{"formula": "Ru3Ga", "sg": "I4/mmm", "xc": "r2SCAN+rVV10", "mean density of states in a window of roughly ±0.2 eV centred on E_F [states/eV per atom]": 1.114, "average Fermi velocity [10⁵ m/s]": 3.687}
{"formula": "SrPb", "sg": "Cmcm", "case": "(010) slab, film thickness 12.4 Å", "xc": "DFT-PBE", "mean density of states in a window of roughly ±0.2 eV centred on E_F [states/eV per atom]": 0.421}
{"formula": "WRuO4", "sg": "Cmmm", "case": "(010) slab, film thickness 10.3 Å", "xc": "PW91", "mean density of states in a window of roughly ±0.2 eV centred on E_F [states/eV per atom]": 0.480}
{"formula": "gamma′-TaCo3", "xc": "RPBE", "mean density of states in a window of roughly ±0.2 eV centred on E_F [states/eV per atom]": 0.885, "average Fermi velocity [10⁵ m/s]": 2.704}
{"formula": "W3Mo", "sg": "R-3m", "case": "(0001) slab, film thickness 4.6 Å", "xc": "DFT-PBE", "remark": "doubtful", "mean density of states in a window of roughly ±0.2 eV centred on E_F [states/eV per atom]": 0.667}
{"formula": "BaCuCoAs2", "sg": "I-4m2", "case": "(100) surface, 4.1 Å film", "xc": "PW91", "mean density of states in a window of roughly ±0.2 eV centred on E_F [states/eV per atom]": 0.688, "spin polarization near the Fermi level [%]": -20.66, "largest atomic spin magnetic moment [μ_B]": 0.197}
{"formula": "rock-salt indium(III) nitride", "sg": "Fm-3m", "case": "(001) slab, film thickness 7.0 Å", "xc": "LDA (VWN)", "mean density of states in a window of roughly ±0.2 eV centred on E_F [states/eV per atom]": 0.193}
{"formula": "PtHgSn", "sg": "F-43m", "xc": "DFT-PBEsol", "mean density of states in a window of roughly ±0.2 eV centred on E_F [states/eV per atom]": 0.458, "average Fermi velocity [10⁵ m/s]": 9.007}
{"formula": "SrCo2P2", "sg": "I4/mmm", "case": "(101) slab, film thickness 3.5 Å", "xc": "DFT-r2SCAN", "remark": "doubtful", "mean density of states in a window of roughly ±0.2 eV centred on E_F [states/eV per atom]": 0.410, "spin polarization near the Fermi level [%]": -40.76}
{"formula": "TiNiSi2", "sg": "Pmn2_1", "case": "(100) slab, film thickness 7.6 Å", "xc": "r2SCAN+rVV10", "mean density of states in a window of roughly ±0.2 eV centred on E_F [states/eV per atom]": 0.416}
{"formula": "Au2Cu", "sg": "P-3m1", "case": "(0001) slab, film thickness 19.9 Å", "xc": "WC", "mean density of states in a window of roughly ±0.2 eV centred on E_F [states/eV per atom]": 0.293}
{"formula": "β-tin-type indium(III) antimonide", "sg": "I-4m2", "case": "(100) slab, film thickness 5.8 Å", "xc": "DFT (LDA)", "mean density of states in a window of roughly ±0.2 eV centred on E_F [states/eV per atom]": 0.388}
{"formula": "TiSi", "sg": "Cmmm", "case": "(010) surface, 4.1 Å film", "xc": "DFT-PBE", "mean density of states in a window of roughly ±0.2 eV centred on E_F [states/eV per atom]": 0.553}
{"formula": "1T-titanium diselenide", "case": "isolated sheet, 4L", "xc": "DFT-PBEsol", "mean density of states in a window of roughly ±0.2 eV centred on E_F [states/eV per atom]": 0.311}
{"formula": "Hf2P3I3", "sg": "Pm", "case": "isolated sheet, 3L", "xc": "DFT-PBE", "remark": "doubtful: differences from other cells or methods may come from unequal k-meshes, smearings or other settings", "mean density of states in a window of roughly ±0.2 eV centred on E_F [states/eV per atom]": 0.211}
{"formula": "pseudobrookite-type trititanium pentoxide", "case": "(001) slab, film thickness 14.9 Å", "xc": "DFT-PBEsol", "mean density of states in a window of roughly ±0.2 eV centred on E_F [states/eV per atom]": 0.504, "largest atomic spin magnetic moment [μ_B]": 0.000}